First-principles data

hexagonal Ge2Sb2Te5 (space group P-3m1) ((0001) in-plane biaxial strain of -3%) was studied in LDA (VWN), where its calculated band-gap energy equals 0.00 eV. As measured, unstrained Ge2Sb2Te5 (hexagonal, P-3m1) has an optical gap of 0.5 eV. LiIrAu (space group Imma) (-2.4% [100] uniaxial strain) was studied in BLYP, where its calculated band-gap energy equals 0.00 eV.